Calculated properties

1. Br12CZr6 in No. 148: r2SCAN meta-GGA formation energy -1.55 eV per atom